Computed values

## ordered MgSe0.5S0.5 (Pmc21, #26)
GW (G0W0 from PBEsol) results
calculated band gap: 4.46 eV

## Sc2FeGaC (P4/mmm)
PET-OMat-S (machine-learned potential) results
formation energy: -0.53 eV per atom